We ran revPBE on TiGeSi(001) surface [C2/c] (slab thickness = 6.5 Å) (remark: doubtful: it includes the strain energy of another functional's geometry) and found that its surface energy is 1.51 J/m².
When FeSi-type CrSi(001) surface (slab thickness = 11.4 Å) is calculated with PET-OMat-S (machine-learned potential), the surface energy is 2.16 J/m².
We ran PET-OMAD-S (machine-learned potential) on NbTaO5(100) surface [Pmn2_1] (slab thickness = 5.8 Å) and found that its surface energy is 0.73 J/m².
We ran optB86b-vdW on GaLiTe2(11-20) surface [R3m] (slab thickness = 8.7 Å) (remark: doubtful: it includes the strain energy of another functional's geometry) and found that its surface energy is 0.30 J/m².